formula, case, functional, remark, result
"S–Ca pair (neutral atoms, isolated)", "lowest electronic state found, relative to the separate atoms", scalar-relativistic ωB97M-V, not checked against measurements, E_int at R = 1 Å 81.51 eV; E_int at R = 1.1 Å 52.00 eV; E_int at R = 1.2 Å 34.05 eV; E_int at R = 1.3 Å 23.12 eV; E_int at R = 1.4 Å 15.71 eV; E_int at R = 1.5 Å 10.19 eV
"Ag–Pt pair (neutral atoms, isolated)", "lowest electronic state found, relative to the separate atoms", scalar-relativistic r2SCAN, "not checked against measurements; lacks spin-orbit coupling, which matters here", E_int at R = 1.8 Å 5.594 eV; E_int at R = 2 Å 0.462 eV; E_int at R = 2.2 Å -1.511 eV; E_int at R = 2.4 Å -2.199 eV
"O–Cs pair (neutral atoms, isolated)", "lowest electronic state found, relative to the separate atoms", scalar-relativistic LDA, not checked against measurements, E_int at R = 0.2 Å 7974.5 eV; E_int at R = 0.25 Å 4908.6 eV; E_int at R = 0.3 Å 3240.7 eV; E_int at R = 0.35 Å 2257.2 eV; E_int at R = 0.4 Å 1617.3 eV; E_int at R = 0.45 Å 1172.0 eV
"Mn–Se pair (neutral atoms, isolated)", "lowest electronic state found, relative to the separate atoms", scalar-relativistic ωB97M-V, not checked against measurements, E_int at R = 0.25 Å 8923.2 eV; E_int at R = 0.3 Å 5832.2 eV; E_int at R = 0.35 Å 4011.9 eV; E_int at R = 0.4 Å 2715.0 eV; E_int at R = 0.45 Å 1892.1 eV; E_int at R = 0.5 Å 1363.0 eV